Simulation summary

When an O vacancy with added NH near the interface of orthorhombic HfO2(100) on amorphous SiO2 (orthorhombic HfO2 side, distance to interface 1 = 0.7 Å) is calculated with TASK (remark: one site in one model; a metastable level in HSE06; the passivant doesn't stay bonded at the defect; includes a wider rearrangement of the stack; its depth differs with its charge; the same calculation in HSE06 missed its lab check), the position of the +6/+5 level above the valence-band top of orthorhombic HfO2 is 1.09 eV and the position of the +5/+4 level above the valence-band top of orthorhombic HfO2 is 1.06 eV.